Computed values

We ran PBE0@PBE on a free-standing 2D crystal of In$_2$GaSb$_3$Te$_9$ (remark: doubtful) and found that its electron affinity is 4.57 eV. When the (0001) facet of quartz-type GeO$_2$ (film thickness 9.6 Å) is calculated with PBE+D3(BJ), the electron affinity is 4.82 eV. We ran HSE06@PBE on the (010) facet of InGa$_2$P$_3$ (Imm2, No. 44) (film thickness 5.9 Å) and found that its electron affinity is 4.95 eV. We ran PBEsol+D3(BJ) on the (11$\bar{2}$0) facet of Al$_2$CS (R3m, No. 160) (film thickness 10.4 Å) and found that its electron affinity is 3.92 eV. We ran GGA-PBE on the (11$\bar{2}$0) facet of w-InN (film thickness 5.4 Å) and found that its electron affinity is 4.81 eV. Experiment gives InN (P63mc) an electron affinity of 5.8 eV. When the (11$\bar{2}$0) facet of Be$_2$BiI (P3m1, No. 156) (film thickness 4.1 Å) is calculated with GGA-PBE (remark: doubtful: the cells may differ in a second way, such as a distortion that only some of them made, so their differences needn't come from the stated change), the electron affinity is 3.03 eV. We ran HSE06@PBE on the (110) facet of ZrSiO$_4$ (I4$_1$/amd, No. 141) (film thickness 4.6 Å) and found that its electron affinity is 3.00 eV. When a free-standing 2D crystal of WS$_2$ is calculated with GGA-PBE, the electron affinity is 3.91 eV. We ran LDA on a free-standing 2D crystal of MoSeTe (R3m, No. 160) (number of layers: 2) (remark: doubtful) and found that its electron affinity is 3.63 eV. We ran GGA-PBEsol on the (10$\bar{1}$0) facet of ordered Cs$_{0.5}$Rb$_{0.5}$Cl (P$\bar{3}$m1, No. 164) (film thickness 16.0 Å) and found that its electron affinity is 1.76 eV. We ran GGA-PBEsol on a free-standing 2D crystal of GeSb$_2$Te$_4$ (remark: doubtful) and found that its electron affinity is 4.19 eV. We ran HSE06@PBE on the (11$\bar{2}$0) facet of LaYO$_3$ (P3m1, No. 156) (film thickness 7.6 Å) and found that its electron affinity is 1.11 eV. We ran GGA-PBE on the (0001) facet of rhombohedral In$_2$O$_3$ (film thickness 7.4 Å) and found that its electron affinity is 5.08 eV. As measured, In2O3 (Ia-3) has an electron affinity of 4.45 eV. We ran GGA-PBE on a free-standing 2D crystal of ordered Sn$_{0.5}$Ge$_{0.5}$Se (Pmc2$_1$, No. 26) (number of layers: 3) (remark: doubtful) and found that its electron affinity is 4.26 eV. We ran HSE06@PBE on a free-standing 2D crystal of SnSSe (C2/m, No. 12) (number of layers: 2) and found that its electron affinity is 5.09 eV. We ran GGA-PBEsol on the (110) facet of InGa$_2$As$_3$ (Cmc2$_1$, No. 36) (film thickness 8.0 Å) and found that its electron affinity is 3.83 eV.